Computed values

compound, space group, case, functional, remark, result
aqueous [Zr(C6H5O7)(H2O)5]⁺, -, "square antiprismatic, singlet, ligand bound by 1 alcohol O and 2 carboxyl O, protonated at carboxyl O; ligand, in any protonation state: citrate", ωB97M-V/SMD//B3LYP-D4 with 12 explicit outer waters, -, total intrinsic atomic orbital charge on the outer waters 0.40 e
a (110) superlattice of perovskite BaTiO3 and BaZrO3, -, "3 and 1 cation planes in turn, stress-free, space group Pmm2, pseudocubic axes a ≤ b", r2SCAN+rVV10, "not checked against measurements; the cell is polar, so this may be a frozen ferroelectric's response", ionic polarization from formal charges 20.4 μC/cm²
TiN(001)/m-HfO2(010)/TiN(001) (+3.7 O/nm²), -, Hf atom (bonded to 6 O at 1.99 to 2.27 Å; 3.4 Å from the defect's centre; 3.5 Å into the monoclinic HfO2(010) from the electrode's outer plane) at La on Hf's site (2.8 Å into the monoclinic HfO2(010) from the electrode's outer plane) in a stack, PBEsol ΔSCF on r2SCAN geometries, atoms' shifts narrowly missed their lab check; one small model of the interface; the shift's zero is unsure by a few tenths of an eV; the frozen core made Hf's shifts 21% too large in test molecules, core-level Hf 4f binding-energy shift (relative to the mean line 3 to 5.5 Å from the metal in the monoclinic HfO2(010) without the defect) -0.60 eV; initial-state part of the Hf 4f shift (relative to the mean line 3 to 5.5 Å from the metal in the monoclinic HfO2(010) without the defect) -0.61 eV; final-state (screening) part of the Hf 4f shift (relative to the mean line 3 to 5.5 Å from the metal in the monoclinic HfO2(010) without the defect) 0.01 eV
"vacancy-compensated Y-doped Pca2₁ Hf0.75Zr0.25O2, Y on 12.5% of cation sites and vacancies on 3.12% of O sites", -, "stress-free, one quasi-random Hf21Zr7Y4O62 cell, uniform polarization reversal with the polar and spacer layers swapping roles", r2SCAN+rVV10, this method missed its lab check; real films switch at far lower fields, intrinsic coercive field from the path's steepest slope (forward) 7.9 MV/cm; intrinsic coercive field from the path's steepest slope (backward) 2.2 MV/cm
α-AlF3(01-12) with one extra AlF3 formula unit, -, "ligand transfer F* + Si(CH3)3(NMe2) → NMe2* + SiF(CH3)3, which hands NMe2 to the added Al atom (originally bonded to 5 F), 1.92 nm² cell", ωB97M-V//r2SCAN+rVV10, r2SCAN+rVV10 missed its lab check on barriers; the product has a lower form, "overall barrier (largest rise from any state to a later one, desorption included) 2.41 eV"
reaction MoI4* + SiI3* → MoI3* + SiI4* on tetragonal MoSi2(110) with a mixed Mo/Si termination, -, -, r2SCAN+rVV10//rev-vdW-DF2, this method puts whole depositions too far uphill, reaction energy (each species adsorbed separately) 1.40 eV
tetragonal strontium titanium oxide, I4/mcm, "Os_Ti center, charge +3, spin 1/2, about C1 symmetry, nucleus: O with 1 Os at 1.82 Å, 1 Ti at 2.22 Å and 2 Sr at 2.77 to 2.82 Å, 1.82 Å from the atom with the most spin", HSE06, some of the distortion may be the host's own, net p spin on the atom (in its PAW sphere) -0.026 electrons
gallium(III) phosphide, -, "Si_Ga-V_Ga complex, charge +1, spin 3/2, about Cs symmetry, nucleus: P with 3 Ga at 2.35 to 2.36 Å, with the most spin", r2SCAN on HSE06 geometries, the ground state is unsure; the isotropic part lacks core polarization, isotropic ³¹P hyperfine coupling a 134 MHz; axial ³¹P hyperfine coupling b (A∥ = a + 2b) 68.6 MHz
"ligand-exchange TS, MoF5 + SiH3N(CH3)2 → Mo(N(CH3)2)F4 + SiH3F, in the gas phase", -, doublet path, ωB97X-V, -, magnitude of the imaginary frequency 171 cm-1; total Hirshfeld charge on the first reactant's atoms -0.08 e; net spin population on the first reactant's atoms 0.99
polar orthorhombic (Pca21) HfO2 with Lu on 6.25% of the cation sites and compensating vacancies on 1.56% of the O sites, -, "(001) film at +2% biaxial strain, one quasi-random Hf30Lu2O63 cell, single domain, axis 1 the long one and 3 along the polarization as counted from fluorite", r2SCAN+rVV10, -, clamped-ion piezoelectric constant e33 0.54 C/m²; internal-strain part of the piezoelectric constant e33 -2.43 C/m²; clamped-ion elastic constant C33 425 GPa
bare α-Al2O3(0001), -, "reaction SiH2(NEt2)2 → SiH2(NEt2)* + NEt2* (dissociative adsorption), 1.37 nm² cell", r2SCAN+rVV10, the saddle may be that of another motion; charges from the smooth valence density, Bader charge of the reacting O atom at the transition state -1.70 e; Bader charge of the reacting Al atom at the transition state 2.46 e; Bader charge of the reacting Si atom at the transition state 2.85 e; Bader charge of the reacting N atom at the transition state -1.46 e
"1.3×10²¹ cm⁻³ S-doped SiC (polytype 4H, P63mc, C-site dopant fraction 2.78%)", -, "periodic array of neutral dopants, site beside 4 Si (hexagonal), at the undoped r2SCAN lattice, site symmetry m, no spin-orbit coupling", TASK on r2SCAN geometries, "not checked against measurements; another form is close in energy, and other methods may prefer it", shift of the valence band edge on doping (aligned at the host's cores) -0.067 eV; spectral weight kept by the valence band edge 98 %; share of the valence band edge on S 2.8 %
silicon, Fd-3m, "interstitial Si at the perfect screw dislocation, Burgers vector 1/2⟨110⟩, line along ⟨110⟩, core structure: glide set, reconstructed with a double period, one defect per 15.4 Å of line", r2SCAN, -, distance of its best site from the core's centre (charge 0) 0.8 Å; excess Voronoi volume of its best site in the clean core (charge 0) 3.8 %
Al(CH3)3(a) → Al(CH3)2(a) + CH3(a) on the platinum (111) surface, -, -, harmonic transition-state theory on RPBE//rev-vdW-DF2, a reactant or product has no intact minimum; further bonds break past the saddle, log10 of the reaction probability per collision from the gas (300 °C) 0.0
wurtzite AlN, P63mc, "Ca on Al's site next to Li on Al's site, charge -2, spin 1/2, about Cs symmetry, nucleus: N with 3 Al at 1.82 to 1.83 Å and 1 Li at 1.98 Å, 3.07 Å from the atom with the most spin, mean of 2 alike", HSE06, -, net p spin on the atom (in its PAW sphere) 0.018 electrons
the reaction CH2NH2* → CH2* + NH2* on Al-terminated D023-ZrAl3(110), -, -, RPBE//rev-vdW-DF2, not checked against measurements, reaction energy (each species adsorbed separately) -1.17 eV